DFT results

When RuRhP (F-43m) is calculated with DFT (PBEsol), the lowest Γ-point phonon frequency excluding acoustic modes (imaginary reported as negative) is 217.3 cm⁻¹.
When Zn8SeS3Te4 (C2) is calculated with Stillinger-Weber (force field), the lowest Γ-point phonon frequency excluding acoustic modes (imaginary reported as negative) is 71.91 cm⁻¹.
We ran DFT (PBEsol) on La2Ni2O7 (Fd-3m) and found that its lowest Γ-point phonon frequency excluding acoustic modes (imaginary reported as negative) is -35.10 cm⁻¹.
We ran SevenNet-0 (machine-learned potential) on Y12InSn3 (P4/mmm) and found that its lowest Γ-point phonon frequency excluding acoustic modes (imaginary reported as negative) is 26.71 cm⁻¹.
We ran DFT-LDA on CaCu2In (R-3m) and found that its lowest Γ-point phonon frequency excluding acoustic modes (imaginary reported as negative) is 59.88 cm⁻¹.
We ran rVV10 on C5H3ClN2O2 (P1) (P = 4 GPa) and found that its lowest Γ-point phonon frequency excluding acoustic modes (imaginary reported as negative) is 82.04 cm⁻¹.
When CoNi2 (P-3m1) is calculated with MACE-MPA-0 (machine-learned potential), the lowest Γ-point phonon frequency excluding acoustic modes (imaginary reported as negative) is 118.2 cm⁻¹.
When Ba2HfO4 (I4/mmm) (-1% (110) biaxial strain) is calculated with DFT (PBEsol), the lowest Γ-point phonon frequency excluding acoustic modes (imaginary reported as negative) is 82.68 cm⁻¹, the average ε∞ is 4.461 and the n∞ (orientational average) is 2.112.
When Mn14FeAl (Amm2) is calculated with SevenNet-0 (machine-learned potential), the lowest Γ-point phonon frequency excluding acoustic modes (imaginary reported as negative) is 51.13 cm⁻¹.
When TiTa2Si2 (P4/mbm) is calculated with MACE-MPA-0 (machine-learned potential), the lowest Γ-point phonon frequency excluding acoustic modes (imaginary reported as negative) is 90.08 cm⁻¹.
When MnRu5Co6 (Cmmm) is calculated with PET-OMat-S (machine-learned potential), the lowest Γ-point phonon frequency excluding acoustic modes (imaginary reported as negative) is 132.0 cm⁻¹.
When Li2Ta2Se3S (P3m1) is calculated with r2SCAN meta-GGA, the lowest Γ-point phonon frequency excluding acoustic modes (imaginary reported as negative) is 40.54 cm⁻¹.
When HfPdGa (P-62m) is calculated with HSE06 hybrid DFT, the lowest Γ-point phonon frequency excluding acoustic modes (imaginary reported as negative) is 96.69 cm⁻¹.
We ran SevenNet-0+D3(BJ) (machine-learned potential) on lithium hexafluoroplatinate(IV) (Fm-3m) and found that its lowest Γ-point phonon frequency excluding acoustic modes (imaginary reported as negative) is -257.5 cm⁻¹.
When MoVSi (Pnma) is calculated with PET-OMat-S (machine-learned potential), the lowest Γ-point phonon frequency excluding acoustic modes (imaginary reported as negative) is 112.5 cm⁻¹.
We ran SevenNet-0 (machine-learned potential) on NbMn8Co3 (P3m1) and found that its lowest Γ-point phonon frequency excluding acoustic modes (imaginary reported as negative) is -57.82 cm⁻¹.
We ran rVV10 on Zr2Sn2S7Se (P3m1) and found that its lowest Γ-point phonon frequency excluding acoustic modes (imaginary reported as negative) is 18.75 cm⁻¹.
When BaCaMnZn2As2O2 (I4mm) is calculated with SevenNet-0 (machine-learned potential), the lowest Γ-point phonon frequency excluding acoustic modes (imaginary reported as negative) is 48.19 cm⁻¹.
We ran PET-OMat-S+D3(BJ) (machine-learned potential) on C6H4S4 (P-1) (P = 1 GPa) and found that its lowest Γ-point phonon frequency excluding acoustic modes (imaginary reported as negative) is 26.43 cm⁻¹.
We ran SevenNet-0 (machine-learned potential) on InBPSb (P3m1) and found that its lowest Γ-point phonon frequency excluding acoustic modes (imaginary reported as negative) is 58.18 cm⁻¹.
We ran PBEsol+D3(BJ) on BAl3P3As (P3m1) and found that its lowest Γ-point phonon frequency excluding acoustic modes (imaginary reported as negative) is 62.48 cm⁻¹.
We ran PET-MAD-S 1.6 (machine-learned potential) on CaAgPb2 (P4/nmm) and found that its lowest Γ-point phonon frequency excluding acoustic modes (imaginary reported as negative) is 19.84 cm⁻¹.
When NiCuAl4 (P3m1) is calculated with EAM (force field) (remark: doubtful: it relaxed to a cell whose proportions differ from the given one's by over 8%), the lowest Γ-point phonon frequency excluding acoustic modes (imaginary reported as negative) is 54.89 cm⁻¹.
We ran vdW-DF3-opt1 on carbon diselenide (P4_2/mnm) (P = 2 GPa) and found that its lowest Γ-point phonon frequency excluding acoustic modes (imaginary reported as negative) is 49.56 cm⁻¹.
We ran MACE-MPA-0 (machine-learned potential) on Ir2Si (Fm-3m) and found that its lowest Γ-point phonon frequency excluding acoustic modes (imaginary reported as negative) is 139.7 cm⁻¹.
We ran DFT (PBEsol) on Y2Mg3Si2 (C2/m) and found that its lowest Γ-point phonon frequency excluding acoustic modes (imaginary reported as negative) is 125.6 cm⁻¹.
We ran MACE-MPA-0 (machine-learned potential) on BaSrSb2O6 (Cm) and found that its lowest Γ-point phonon frequency excluding acoustic modes (imaginary reported as negative) is 49.30 cm⁻¹.
When La3Ni2 (I4/mmm) is calculated with HSE06 hybrid DFT, the lowest Γ-point phonon frequency excluding acoustic modes (imaginary reported as negative) is 26.73 cm⁻¹.
When Li2Ge2Se3 (C2/m) is calculated with DFT (PBEsol), the lowest Γ-point phonon frequency excluding acoustic modes (imaginary reported as negative) is -35.99 cm⁻¹.
We ran r2SCAN meta-GGA on WRuCoAl (Pmmm) and found that its lowest Γ-point phonon frequency excluding acoustic modes (imaginary reported as negative) is 133.8 cm⁻¹.
We ran DFT (PBEsol) on Ba2Cu4Sn3Bi (P-4m2) and found that its lowest Γ-point phonon frequency excluding acoustic modes (imaginary reported as negative) is 18.61 cm⁻¹.
When Cu3Bi (R-3m) is calculated with PET-OMAD-S (machine-learned potential), the lowest Γ-point phonon frequency excluding acoustic modes (imaginary reported as negative) is 36.06 cm⁻¹.